Simulation summary

LaNb6Sn5 (space group #166); DFT-r2SCAN (remark: metallic, and in good metals electrons carry most of the heat); Pugh's ratio B/G 1.86; longitudinal elastic wave velocity (v_l) 5.18 km/s; transverse sound velocity 2.90 km/s; mean sound velocity v_m 3.22 km/s; θ_D 346 K; κ_min 0.79 W m⁻¹ K⁻¹
CuC10O2N2H8S2 (space group #2); r²SCAN+rVV10; N 2p electron count per atom (filled states) 2.3; N 2p-band center vs. VBM (occupied states) -7.08 eV; H 1s electron count per atom (filled states) 0.6; H 1s-band center vs. VBM (occupied states) -6.69 eV; Cu 3d electron count per atom (filled states) 9.3; Cu 3d-band center vs. VBM (occupied states) -2.64 eV
LiAgCo2F8 (space group #65); r²SCAN+U; calculated direct gap E_g^dir 0.11 eV
Sc6C2OS3 (space group #12); DFT-r2SCAN (remark: metallic, and in good metals electrons carry most of the heat); Pugh's ratio B/G 1.39; longitudinal elastic wave velocity (v_l) 8.31 km/s; transverse sound velocity 5.03 km/s; mean sound velocity v_m 5.56 km/s; θ_D 674 K; κ_min 1.7 W m⁻¹ K⁻¹
NiRhAs (space group #62); DFT-r2SCAN; volume-normalised absorption cross-section of a small spherical particle in water over 400–700 nm 14 μm²/μm³; volume-normalised absorption cross-section of a small spherical particle in water over 700–1350 nm 4.3 μm²/μm³
K2Nb3Br9 (space group #12); DFT-HSE06; calculated direct gap E_g^dir 1.47 eV; calculated energy gap including spin-orbit interaction 1.43 eV
YHfGe4 (space group #38); DFT-r2SCAN; interband contribution to ε_2 at 0.5 eV 58; interband contribution to ε_2 at 0.75 eV 40; interband contribution to ε_2 at 1 eV 37; interband contribution to ε_2 at 1.25 eV 32; interband contribution to ε_2 at 1.5 eV 29; interband contribution to ε_2 at 2 eV 19
LaPdGa2Al (space group #119); DFT-r2SCAN; ρλ along the worst axis 16.7 ×10⁻¹⁶ Ω m²
Ba2AgAu4In3 (space group P-4m2); DFT-r2SCAN; reflectivity (450 nm) 61 %; reflectivity (550 nm) 66 %; reflectivity (633 nm) 65 %; reflectivity (650 nm) 66 %
SrInAlS4 (space group #63); r²SCAN+rVV10; calculated bandgap energy 1.93 eV
Ba4ScWReO12 (space group #160); DFT-r2SCAN; Re 5d electron count per atom (filled states) 3.8; Re 5d-band center vs. VBM (occupied states) -5.04 eV; O 2p electron count per atom (filled states) 5.0; O 2p-band center vs. VBM (occupied states) -2.09 eV
NaF2 (space group #71); DFT-r2SCAN; CBM effective mass 3.10 m₀
K2NiRh2O6 (space group #12); r²SCAN+U; electron effective mass along a 4.9 m₀; electron effective mass along [010] 7.9 m₀
BaSnI4 (space group C2/m); r²SCAN+rVV10; hole DOS effective mass 2.1 m₀; effective density of states in the valence band at 300 K 7.6e+19 cm^-3; ΔE(VB1–VB2) 0.81 eV
LaNi2Al (space group #166); DFT-r2SCAN; L* value 80; a* value 1; CIE 1976 b* coordinate 3; colour coordinate C* (CIELAB) 4
Ba6SbTe2I3 (space group #12); r²SCAN+rVV10; Ba–Sb nearest-neighbor distance 3.38 Å; Ba–Te nearest-neighbor distance 3.44 Å; Ba–I nearest-neighbor distance 3.58 Å
C16H20AuN4NaO4S6 (space group #2); r²SCAN+rVV10 shifted to the HSE06 gap; zero-frequency electronic refractive index 2.08; ε_∞ 4.32; index of refraction at 589 nm 2.73; optical anisotropy Δn in the long-wavelength limit 0.931; 589 nm birefringence 2.244; direct absorption onset at α = 1 μm⁻¹ 2.17 eV
Nb2VSb (space group #40); DFT-r2SCAN; DOS at the Fermi level 0.39 per eV per atom
CuCdGaS3 (space group #8); DFT-r2SCAN; V_zz(Cu) 2.07 ×10²¹ V/m²; asymmetry parameter of the electric field gradient at Cu 0.51; magnitude of e²qQ/h at the Cu site 11.0 MHz; highest pure quadrupole resonance frequency of copper 5.74 MHz; V_zz(Cd) -4.27 ×10²¹ V/m²; asymmetry parameter of the electric field gradient at Cd 0.01
Y2MgMnC (space group #123); DFT-r2SCAN; Y 4d contribution to N(E_F) in states per eV per Y atom 0.55; Mn 3d contribution to N(E_F) in states per eV per Mn atom 0.34; C 2p contribution to N(E_F) in states per eV per C atom 0.12
LaCmO2Cl2 (space group #99); DFT-r2SCAN; La 5d electron count per atom (filled states) 1.2; La 5d-band center vs. VBM (occupied states) -2.53 eV; La 4f electron count per atom (filled states) 0.2; La 4f-band center vs. VBM (occupied states) -1.55 eV; per-atom curium 6d orbital population (occupied states) 1.2; centroid of the occupied Cm 6d PDOS (VBM set to zero) -2.49 eV
Pd8In2S (space group #123); DFT-r2SCAN; V_zz(In) -0.73 ×10²¹ V/m²; asymmetry parameter of the electric field gradient at In 0.00; magnitude of e²qQ/h at the In site 13.6 MHz; highest pure quadrupole resonance frequency of indium 2.26 MHz; V_zz(S) 0.10 ×10²¹ V/m²; asymmetry parameter of the electric field gradient at S 0.00
ordered Cd0.5Zn0.5S (space group #26); DFT-r2SCAN; hole effective mass along a 0.51 m₀; hole effective mass along the b axis 1.5 m₀; hole mass parallel to the c-axis 1.8 m₀
PdCu9Au2 (space group #123); DFT-r2SCAN; Pd 4d electron count per atom (filled states) 9.5; occupied Pd 4d band center relative to the Fermi level -3.15 eV; Cu 3d electron count per atom (filled states) 9.8; occupied Cu 3d band center relative to the Fermi level -2.67 eV; Au 5d electron count per atom (filled states) 9.7; occupied Au 5d band center relative to the Fermi level -5.26 eV
Nb2Pd3S8 (space group #55); r²SCAN with spin–orbit coupling; spin splitting of the valence band 0.00 meV; VB spin-splitting coefficient α 0.00 eV Å; conduction-band spin splitting 0.00 meV; spin-splitting parameter α of the conduction band 0.00 eV Å
NbNi15Si4 (space group #123); DFT-r2SCAN; L* value 84; a* value 0.00; CIE 1976 b* coordinate 6; colour coordinate C* (CIELAB) 6
strontium metaniobate (space group #12); DFT-r2SCAN; stiffness matrix element C46 15.2 GPa
V2FeNi (space group #123); DFT-r2SCAN; V 3d electron count per atom (filled states) 3.9; occupied V 3d band center relative to the Fermi level -2.23 eV; Fe 3d electron count per atom (filled states) 6.8; occupied Fe 3d band center relative to the Fermi level -2.93 eV; Ni 3d electron count per atom (filled states) 8.7; occupied Ni 3d band center relative to the Fermi level -2.64 eV
K2InBiO (space group #11); r²SCAN+rVV10 shifted to the HSE06 gap; zero-frequency electronic refractive index 2.83; ε_∞ 8.01; index of refraction at 589 nm 2.88; optical anisotropy Δn in the long-wavelength limit 0.975; 589 nm birefringence 0.586; direct absorption onset at α = 1 μm⁻¹ 0.79 eV
(N2H6)(HPO3F)2 (space group #15); r²SCAN+rVV10; electron effective mass at 2° from the c axis 0.58 m₀; electron effective mass along [010] 0.59 m₀; effective mass of electrons at an angle of 2° to the normal of the (100) plane 1.2 m₀
NaSrTlSn (space group F-43m); DFT-r2SCAN; Sn 5p electron count per atom (filled states) 3.4; Sn 5p-band center vs. VBM (occupied states) -1.13 eV
C9H18N4O2 (space group P-1); r²SCAN+rVV10; formation energy -0.26 eV per atom